Computed values

Gold substituting for zinc (site 2 of 5) in trigonal MgZn5Te6 (#156) (1 in 15) was studied in r²SCAN, where its substitutional energy equals 1.66 eV.

Palladium substituting for iridium in cubic HfIrCu4 (#216) (1 in 4) was studied in MACE-MPA-0 (machine-learned potential), where its substitutional energy equals -0.25 eV.

Within PET-MAD-S 1.6 (machine-learned potential), zinc substituting for aluminum in tetragonal Pt5AlSi (#123) (1 in 4) is found to have a substitutional energy of 1.41 eV.

Within LDA, yttrium substituting for indium in cubic AuIn2 (#225) (1 in 16) (remark: doubtful: it includes the strain energy of another functional's geometry) is found to have a substitutional energy of -1.00 eV.

Gallium substituting for tin in tetragonal Cd3SnSe4 (#121) (1 in 4) was studied in LDA (remark: doubtful: it includes the strain energy of another functional's geometry), where its substitutional energy equals -0.27 eV.

Ruthenium substituting for cobalt (next to 1 Cu, 1 In and 6 Sb) in trigonal In3Cu2Co2Sb3 (#156) (1 in 6) was studied in PET-OMat-S (machine-learned potential), where its substitutional energy equals 0.05 eV.

Iron substituting for ruthenium in tetragonal Ru2CoNi2Al5 (#123) (1 in 8) was studied in r2SCAN+rVV10 (remark: doubtful: it includes the strain energy of another functional's geometry), where its substitutional energy equals 1.10 eV.

Within r2SCAN+D3(BJ), zirconium substituting for hafnium (site 3 of 3) in rhombohedral Hf3NbMo2N6 (#146) (1 in 12) is found to have a substitutional energy of 0.01 eV.

Within LDA, platinum substituting for nickel in cubic Ni2As (#225) (1 in 16) (remark: doubtful: it includes the strain energy of another functional's geometry) is found to have a substitutional energy of 0.43 eV.

Within r2SCAN+SOC, calcium substituting for magnesium in tetragonal MgRh2Pt (#123) (1 in 8) is found to have a substitutional energy of 0.53 eV.

Within PET-OMAD-S (machine-learned potential), antimony substituting for germanium (next to 1 Ge and 3 Si) in trigonal Ge3Si7C2 (#156) (1 in 12) is found to have a substitutional energy of 0.94 eV.

Tellurium substituting for sulfur (7-fold site) in orthorhombic Na2PtS2 (#36) (1 in 12) was studied in HSE06 (remark: doubtful: it includes the strain energy of another functional's geometry), where its substitutional energy equals 0.72 eV.

Tin substituting for arsenic in cubic Ba2ScAsO6 (#225) (1 in 4) was studied in r2SCAN+rVV10, where its substitutional energy equals 0.50 eV.

Within r²SCAN, Sb substituting for Sn in ScZr3Sn2 (P-4m2) (1 in 8) is found to have a substitutional energy of -0.63 eV.

Within PET-OMAD-S (machine-learned potential), arsenic substituting for silicon (site 2 of 3) in orthorhombic La2TiIr3Si4 (#21) (1 in 12) is found to have a substitutional energy of 0.53 eV.

Cd substituting for Ge in Mg2GeO4 (Fd-3m) (1 in 8) was studied in LDA (remark: doubtful: it includes the strain energy of another functional's geometry), where its substitutional energy equals 6.88 eV.